First-principles data

At the r2SCAN+rVV10 level, an m-ZrO₂ (1̄11) slab in vacuum (P21/c, 6 cation layers) (bare, doped with 2 Gd for Zr and 1 O vacancy per 44 Å² cell, dopants in the outermost cation layer) (remark: not checked against measurements) shows a solution energy relative to bixbyite Gd₂O₃ and monoclinic ZrO₂ of -0.365 eV per Gd and an E_vac offset change vs. undoped film (dopant-side face − far face) of -1.08 eV.

At the one-shot HSE06 on r2SCAN+rVV10 orbitals and geometries level, a free-standing (101) slab of tetragonal (P42/nmc) Hf₀.₅Zr₀.₅O₂ with 6 cation layers (indexed on a 3.6 × 3.6 × 5.2 Å cell, Hf and Zr in alternate planes, bare, doped with 2 Gd for Hf and 1 O vacancy per 45 Å² cell, dopants in the second cation layer) (remark: not checked against measurements) shows a solution energy relative to bixbyite Gd₂O₃ and monoclinic HfO₂ of -0.778 eV per Gd.